[DFT (r2SCAN)] Ba3Mg3In2Ga (space group P-62m), +2% biaxial strain in the (11-20) plane: average volume per atom = 33 A^3/atom
[DFT (r2SCAN)] CaCoF6 (space group R-3m), on the lattice of BaCoF6: magnetic moment per atom = 0.6 μ_B/atom
[MACE-MPA-0 (machine-learned potential)] MnNi8Pt2Pd (space group Amm2) (remark: without LO-TO splitting): highest optical phonon frequency at Γ = 245 1/cm
[DFT (LDA)] Fe3Pt2PdNi2 (space group Pmmm): magnetic moment per atom = 1.4 μ_B/atom